| Formula | Case | Functional | Remark | N-N bond length [Å] | Highest harmonic wavenumber of the defect's atoms, with the host held [cm-1] | Mean Bader charge of that N [e] |
|---|---|---|---|---|---|---|
| an interstitial N2 molecule in amorphous InGaZnO4 (cooled at 3 K/ps) | charge 0, as an N2 molecule, with N bonded to no metal, and N bonded to no metal | r²SCAN | a learned potential made the glass | 1.094 | 2388 | -0.04 |